First-principles data

MACE-MPA-0 (machine-learned potential) predicts that B4 Mo1 Ti1 (space group No. 47) has an arithmetic mean of the Voigt and Reuss shear moduli of 233.3 GPa and an aggregate Young's modulus Y (VRH) of 552.6 GPa.

SevenNet-0 (machine-learned potential) predicts that Mo3 N4 Ta3 (space group No. 99) (+1% uniaxial deformation along [110], cell otherwise fixed) (remark: without LO-TO splitting) has a highest optical phonon frequency at Γ of 556 1/cm.

DFT (PBE) gives Mg5 O6 Zn1 (space group No. 12) (+1.5% (010) biaxial strain) a length of lattice vector a of 15.89 Å, a b-axis length of 2.996 Å, a lattice parameter c of 5.297 Å, a crystallographic density D_x of 3.951 g/cm3, a nearest-neighbor distance averaged over all atoms of 2.135 Å and a shortest bond length from O to its first coordination sphere of 2.122 Å.

DFT (PBEsol) gives Ge1 Hf2 O8 Si1 (space group No. 119) a length of lattice vector a of 6.633 Å, a lattice parameter c of 6.105 Å, a crystallographic density D_x of 7.242 g/cm3, a nearest-neighbor distance averaged over all atoms of 1.761 Å, a shortest bond length from Hf to its first coordination sphere of 2.088 Å and a first-shell Hf bond distance (max.) of 2.301 Å.